Calculated properties

Pd3Ni (P63/mmc)
functional: DFT (r2SCAN)
total magnetic moment per atom: 0.52 Bohr magnetons per atom

La3CoGa3Ge2 (P-62m, #189), (10-10) surface, 18.6 Å film
functional: DFT (PBEsol)
total magnetic moment per atom: 0.00 Bohr magnetons per atom

RbCrSe2 (P-3m1, #164), (11-20) surface, 7.6 Å film
functional: rSCAN
total magnetic moment per atom: 0.75 Bohr magnetons per atom

MnAu2Zn (Fm-3m), (110) surface, 4.4 Å film
functional: r²SCAN+rVV10
total magnetic moment per atom: 1.16 Bohr magnetons per atom